Simulation summary

At the r2SCAN meta-GGA level, a complex of a hafnium dopant on a silicon site and a hafnium dopant on a silicon site (Hf_{Si}–Hf_{Si}) in beta-Si3N4 shows a binding energy (positive if they attract) (Hf_Si(0) + Hf_Si(0) → Hf_Si–Hf_Si(0)) of 0.01 eV, a binding energy (positive if they attract) (Hf_Si(-1) + Hf_Si(0) → Hf_Si–Hf_Si(-1)) of 0.57 eV and a binding energy (positive if they attract) (Hf_Si(-1) + Hf_Si(-1) → Hf_Si–Hf_Si(-2)) of 0.41 eV.